Computed values

Al2Mo2Ti [P4/mbm] / DFT-r2SCAN / unit cell dimension a 6.753 Å / unit-cell parameter c 3.391 Å / ρ_calc 6.309 g/cm³ / mean nearest-neighbour (NN) spacing 2.527 Å